Calculated properties

compound	symmetry	case	theory	remark	result
otherwise H-terminated Si(110)	-	band of the bend of SiH bonded to three Si (mixed with the twist of SiH2 bonded to C and Si; 5 modes per cell) at the reacting site before the step SiH2CH3* → SiH* + CH4(g) (at two bonded surface atoms (Si-SiH2CH3 and Si-H)), lateral cell size 1.3 nm²	DFT (PBEsol)	-	intensity-weighted mean harmonic frequency 590 1/cm
amorphous SiO2 surface model (OH coverage = 4.1 nm⁻²)	-	loss peak (mostly the O-H stretch of OH bonded to Si; the higher in wavenumber of 2 such) in the infrared difference spectrum (after less before, reacting groups only, field normal to the surface, 20 cm-1 line width) of the step O-H* + SiMe3Cl → O-SiMe2Cl* + CH4, lateral cell size 1.5 nm²	r2SCAN+rVV10	such values missed their lab check in r2SCAN+rVV10; one small patch, and a learned potential made the glass; the product may have lower forms	vibrational frequency in the harmonic approximation 3861 1/cm
β-Si3N4(0001) with 6.0 NH2 and 6.0 NH per nm²	-	band of the rock of NH2 bonded to Si (the lower in wavenumber of 2 such; one mode per cell) at the reacting site after the step N-MoF5* + NH3 → N-MoF4(NH2)* + HF (earlier: MoF6 binds at N-H and loses F as HF; one surface proton had also moved), 1.5 nm² cell	r2SCAN+rVV10	such values missed their lab check in r2SCAN+rVV10; the product may have lower forms; less sure, as it couples to atoms that were held	vibrational frequency in the harmonic approximation 788 1/cm
α-Al2O3	R-3c, #167	C–Cu complex (C_O–Cu_i), charge -1, C1 symmetry, local vibrational mode: the 2nd highest of 2	DFT (r2SCAN)	its lab check passed, but had no case like this	vibrational frequency in the harmonic approximation 942 1/cm; ω_harm (¹²C → ¹³C at the defect's C) 914 1/cm